Simulation summary

* aqueous [Ru(C2H3N3)(H2O)5]³⁺, octahedral, doublet, ligand bound by 1 ring N, protonated at ring N; ligand, in any protonation state: 1,2,4-triazole: B3LYP-D4/C-PCM with 12 explicit outer waters mean bond length from Ru to the ligand's ring N 2.009 Å, mean bond length from Ru to water 2.066 Å, number of hydrogen bonds donated to the outer waters 10, number of hydrogen bonds accepted from the outer waters 1